DFT results

We ran r2SCAN on orthorhombic Au₃GaAl (Pmmn, no. 59) and found that its small-sphere absorption in water over the 400–700 nm range is 14 μm²/μm³ and its small-sphere absorption in water over the 700–1350 nm range is 3.4 μm²/μm³.